Simulation summary

* Co2BaGe2 in I4/mmm, no. 139: HSE06 mean atomic volume 19.3 Å^3/atom
* yttrium oxybromide in R-3m, no. 166: r2SCAN+D3(BJ) mean atomic volume 20.8 Å^3/atom
* YTeH in P-6m2, no. 187, -2.4% [0001] uniaxial strain: r2SCAN+rVV10 mean atomic volume 19.2 Å^3/atom
* YC6 in R-3m, no. 166: LDA mean atomic volume 9.9 Å^3/atom
* Hf2TiN3 in I4/mmm: r2SCAN mean atomic volume 11.0 Å^3/atom
* GaMoSb in I4mm, no. 107: SG4 mean atomic volume 16.9 Å^3/atom
* Ag8SF6 in R-3, no. 148, +0.5% (10-10) biaxial strain: PET-MAD-S 1.6 (machine-learned potential) mean atomic volume 16.1 Å^3/atom
* ZrS2Br2 in C2/m, no. 12: r2SCAN+D3(BJ) mean atomic volume 26.4 Å^3/atom